DFT-r2SCAN predicts that Ag3Zn6Ga2 (C2/m) has a states at the Fermi level per eV per atom of its element (Ag 4d) of 0.037, a states at the Fermi level per eV per atom of its element (Zn 3d) of 0.007, a states at the Fermi level per eV per atom of its element (Ga 4s) of 0.10 and a states at the Fermi level per eV per atom of its element (Ga 4p) of 0.32.
DFT-r2SCAN predicts that BaCo2Ga6Al3 (P6/mmm) has a states at the Fermi level per eV per atom of its element (Ba 5d) of 0.15, a states at the Fermi level per eV per atom of its element (Co 3d) of 0.19, a states at the Fermi level per eV per atom of its element (Ga 4s) of 0.007, a states at the Fermi level per eV per atom of its element (Ga 4p) of 0.10 and a states at the Fermi level per eV per atom of its element (Al 3p) of 0.050.
DFT-r2SCAN predicts that Zr5AgGe3 (P63/mcm) has a states at the Fermi level per eV per atom of its element (Zr 4d) of 0.57, a states at the Fermi level per eV per atom of its element (Ag 4d) of 0.026, a states at the Fermi level per eV per atom of its element (Ge 4s) of 0.013 and a states at the Fermi level per eV per atom of its element (Ge 4p) of 0.089.
DFT-r2SCAN predicts that MgPd5Al2 (Pbam) has a states at the Fermi level per eV per atom of its element (Pd 4d) of 0.12 and a states at the Fermi level per eV per atom of its element (Al 3p) of 0.30.
DFT-r2SCAN predicts that Y2ScPt2 (P4/mbm) has a states at the Fermi level per eV per atom of its element (Y 4d) of 0.58, a states at the Fermi level per eV per atom of its element (Sc 3d) of 0.84 and a states at the Fermi level per eV per atom of its element (Pt 5d) of 0.11.
DFT-r2SCAN gives La6Mg23C (Fm-3m) a states at the Fermi level per eV per atom of its element (La 5d) of 1.91, a states at the Fermi level per eV per atom of its element (La 4f) of 0.11 and a states at the Fermi level per eV per atom of its element (C 2p) of 0.13.
DFT-r2SCAN gives Y3BC3 (P4/mmm) a states at the Fermi level per eV per atom of its element (Y 4d) of 0.20, a states at the Fermi level per eV per atom of its element (B 2p) of 0.027 and a states at the Fermi level per eV per atom of its element (C 2p) of 0.15.
DFT-r2SCAN predicts that Mg2Zn4Ga3 (P-1) has a states at the Fermi level per eV per atom of its element (Zn 3d) of 0.010, a states at the Fermi level per eV per atom of its element (Ga 4s) of 0.074 and a states at the Fermi level per eV per atom of its element (Ga 4p) of 0.36.
DFT-r2SCAN predicts that VPd2Au6 (C2/m) has a states at the Fermi level per eV per atom of its element (V 3d) of 1.22, a states at the Fermi level per eV per atom of its element (Pd 4d) of 0.28 and a states at the Fermi level per eV per atom of its element (Au 5d) of 0.081.
DFT-r2SCAN predicts that Na2RhP2 (P4/mbm) has a states at the Fermi level per eV per atom of its element (Rh 4d) of 0.37 and a states at the Fermi level per eV per atom of its element (P 3p) of 0.29.
DFT-r2SCAN predicts that Na2Ni2USe4 (P-1) has a states at the Fermi level per eV per atom of its element (Ni 3d) of 0.58, a states at the Fermi level per eV per atom of its element (U 6d) of 0.13, a states at the Fermi level per eV per atom of its element (U 5f) of 0.81 and a states at the Fermi level per eV per atom of its element (Se 4p) of 0.055.
DFT-r2SCAN predicts that TiRhIrGe (I-4m2) has a states at the Fermi level per eV per atom of its element (Ti 3d) of 0.30, a states at the Fermi level per eV per atom of its element (Rh 4d) of 0.17, a states at the Fermi level per eV per atom of its element (Ir 5d) of 0.11, a states at the Fermi level per eV per atom of its element (Ge 4s) of 0.004 and a states at the Fermi level per eV per atom of its element (Ge 4p) of 0.10.
DFT-r2SCAN predicts that Ca2MnNi2 (C2/m) has a states at the Fermi level per eV per atom of its element (Ca 3d) of 0.30, a states at the Fermi level per eV per atom of its element (Mn 3d) of 0.30 and a states at the Fermi level per eV per atom of its element (Ni 3d) of 0.31.
DFT-r2SCAN gives Ti3Rh4Cu (P4/mmm) a states at the Fermi level per eV per atom of its element (Ti 3d) of 0.86, a states at the Fermi level per eV per atom of its element (Rh 4d) of 0.51 and a states at the Fermi level per eV per atom of its element (Cu 3d) of 0.067.
DFT-r2SCAN predicts that Y3Mn2Co7 (R-3m) has a states at the Fermi level per eV per atom of its element (Y 4d) of 0.34, a states at the Fermi level per eV per atom of its element (Mn 3d) of 0.21 and a states at the Fermi level per eV per atom of its element (Co 3d) of 0.67.
DFT-r2SCAN gives Hf6NiGe2 (P-62m) a states at the Fermi level per eV per atom of its element (Hf 5d) of 0.86, a states at the Fermi level per eV per atom of its element (Ni 3d) of 0.41, a states at the Fermi level per eV per atom of its element (Ge 4s) of 0.009 and a states at the Fermi level per eV per atom of its element (Ge 4p) of 0.25.
DFT-r2SCAN gives CaMg2Al (Cmcm) a states at the Fermi level per eV per atom of its element (Ca 3d) of 0.53 and a states at the Fermi level per eV per atom of its element (Al 3p) of 0.72.
DFT-r2SCAN gives Mn2Pd9As (P4/mmm) a states at the Fermi level per eV per atom of its element (Mn 3d) of 0.18, a states at the Fermi level per eV per atom of its element (Pd 4d) of 0.69, a states at the Fermi level per eV per atom of its element (As 4s) of 0.035 and a states at the Fermi level per eV per atom of its element (As 4p) of 0.37.
DFT-r2SCAN gives CaNiGeN (P4/nmm) a states at the Fermi level per eV per atom of its element (Ca 3d) of 0.092, a states at the Fermi level per eV per atom of its element (Ni 3d) of 0.34, a states at the Fermi level per eV per atom of its element (Ge 4s) of 0.046, a states at the Fermi level per eV per atom of its element (Ge 4p) of 0.29 and a states at the Fermi level per eV per atom of its element (N 2p) of 0.19.
r2SCAN+rVV10 predicts that Ta2PtSe4S2 (C2/m) has a states at the Fermi level per eV per atom of its element (Pt 5d) of 0.13, a states at the Fermi level per eV per atom of its element (Ta 5d) of 0.33, a states at the Fermi level per eV per atom of its element (Se 4p) of 0.076 and a states at the Fermi level per eV per atom of its element (S 3p) of 0.058.
DFT-r2SCAN predicts that La3Co4Al2 (C2/m) has a states at the Fermi level per eV per atom of its element (La 5d) of 0.69, a states at the Fermi level per eV per atom of its element (La 4f) of 0.067, a states at the Fermi level per eV per atom of its element (Co 3d) of 0.54 and a states at the Fermi level per eV per atom of its element (Al 3p) of 0.35.
r2SCAN+rVV10 predicts that Ba3Bi4 (Cmcm) has a states at the Fermi level per eV per atom of its element (Ba 5d) of 0.14, a states at the Fermi level per eV per atom of its element (Bi 6s) of 0.021 and a states at the Fermi level per eV per atom of its element (Bi 6p) of 0.23.
DFT-r2SCAN predicts that Ti2V4Fe3C3 (C2/c) has a states at the Fermi level per eV per atom of its element (Ti 3d) of 0.69, a states at the Fermi level per eV per atom of its element (V 3d) of 0.69, a states at the Fermi level per eV per atom of its element (Fe 3d) of 0.54 and a states at the Fermi level per eV per atom of its element (C 2p) of 0.071.
DFT-r2SCAN predicts that alpha-Fe6Ga5 has a states at the Fermi level per eV per atom of its element (Fe 3d) of 0.54, a states at the Fermi level per eV per atom of its element (Ga 4s) of 0.036 and a states at the Fermi level per eV per atom of its element (Ga 4p) of 0.17.